According to transition-state theory on r²SCAN+rVV10 (no better than guessing on published processes), the initial uptake of tricarbonyl(2,3-dimethylbutadiene)ruthenium after the inhibitor pyridine (100 Pa; a layer with a one-molecule gap in each cell wherever it stays) on bare Cu(111) versus methylated amorphous SiO₂ (a model of SiOCH), with 2.8 Si-CH₃ and 1.4 OH per nm² (precursor at 10 Pa) (remark: this method missed its lab check on sticking probabilities; first steps on ideal surfaces, not a film's selectivity; one patch of a glass that a learned potential made; the limits are for a further step that takes 1 s or no time; the slab may have a lower form; this approach missed its lab check on selectivity; uptake on Cu(111) is rough; uptake on SiOCH may be too low) has a lower limit of log_10[R_uptake(Cu(111))/R_uptake(SiOCH)] at 250 °C of -7.4 and an upper bound of log_10(r_Cu(111)/r_SiOCH), r = uptake rate, at 250 °C of -5.8.